Calculations on the (11-20) facet of Al2NP (P3m1) (5.2 Å thick film) with DFT-PBE yield an electron affinity χ of 3.98 eV.
Calculations on a sheet of Ge2CO2 (I-4m2) (layer number N = 1) with r2SCAN+D3(BJ) yield an electron affinity χ of 5.55 eV.
With PBE+D3(BJ), we obtain for a sheet of GaIn2Se3 (Cm) (thickness of 2 layers) (remark: doubtful) an electron affinity χ of 4.42 eV.
With DFT-PBEsol, we obtain for a sheet of Si3H an electron affinity χ of 3.78 eV.
With DFT-PBEsol, we obtain for the (100) facet of ordered InP0.4As0.4Sb0.2 (I-4m2) (8.6 Å thick film) an electron affinity χ of 4.07 eV.
Calculations on tellurium substituting for chlorine (Te(Cl)) in a sheet of LuYCl6 (site fraction 1/24) with DFT-PBEsol yield an electron affinity χ of 5.86 eV.
Calculations on the (100) facet of ZrO2 (C2/m) (12.6 Å thick film) with DFT (LDA) yield an electron affinity χ of 3.17 eV. Experimentally, ZrO2 (phase not stated) has an electron affinity of 2.07 eV.
Calculations on a sheet of WSeS (C2/m) (thickness of 3 layers) with PBE+D3(BJ) yield an electron affinity χ of 3.86 eV.
Calculations on a sheet of PtS2 (P-3m1) (layer number N = 1) with HSE03 yield an electron affinity χ of 4.41 eV.
With r2SCAN+rVV10, we obtain for a sheet of GeSb2S2Te2 (R3m) (layer number N = 1) (remark: doubtful) an electron affinity χ of 5.25 eV.
With DFT-PBEsol, we obtain for the (11-20) facet of Cd2SrSb2 (P-3m1) (7.2 Å thick film) an electron affinity χ of 3.45 eV.
Calculations on the (110) surface of Cs2SnBr2I4 (Imm2) (13.7 Å film) with DFT-PBE yield an electron affinity χ of 5.06 eV.
Calculations on a sheet of HfSSe (P21/m) (thickness of 3 layers) with HSE06@PBE yield an electron affinity χ of 4.71 eV.
Calculations on the (100) facet of ordered K0.4Na0.6Cl (I4/mmm) (6.3 Å thick film) with r2SCAN0+D4 yield an electron affinity χ of 0.89 eV.
Calculations on the (11-20) facet of InBP2 (R3m) (3.6 Å thick film) with PBEsol+D3(BJ) yield an electron affinity χ of 4.06 eV.
Calculations on the (001) facet of stishovite (SiO2) (P42/mnm) (4.0 Å thick film) with HSE06@PBE yield an electron affinity χ of 4.37 eV. Experiment gives SiO2 (phase not stated) an electron affinity of 0.9 eV.